r2SCAN+rVV10 gives La4ThP5 [#87] a Vzz(La) of 1.85 ×10²¹ V/m², a lanthanum electric field gradient (EFG) asymmetry parameter of 0.15, a La quadrupolar coupling magnitude of 9.20 MHz, a highest zero-field quadrupole resonance frequency of the La nuclei of 1.97 MHz, a Vzz(Th) of 9.75 ×10²¹ V/m² and a thorium electric field gradient (EFG) asymmetry parameter of 0.00.
r2SCAN gives V5Mo4Rh [#123] an elastic modulus c11 of 392 GPa, an elastic modulus c12 of 173 GPa, an elastic modulus c13 of 152 GPa, an elastic modulus c33 of 412 GPa, an elastic modulus c44 of 49.2 GPa and an elastic modulus c66 of 57.2 GPa.
HSE06 gives RbCu3F6 [#5] a theoretical spin-resolved band gap (one channel) of 4.88 eV.
r2SCAN gives Li2Si2O5 [#60] an electron effective mass along [010] of 0.53 m₀, an electron effective mass along a of 0.55 m₀ and an electron effective mass me* along the c direction of 0.59 m₀.